DFT results

We ran rev-vdW-DF2//r²SCAN+rVV10 on Zr(NEtMe)4 adsorbed on α-quartz SiO2(0001) with 9.7 geminal silanols per nm² (molecular adsorption, coverage 0.70 nm⁻²) (remark: the same calculation in r2SCAN+rVV10 missed its lab check; at best metastable, as a reacted form is lower in r2SCAN+rVV10) and found that its adsorption energy (negative if bound) is -0.66 eV.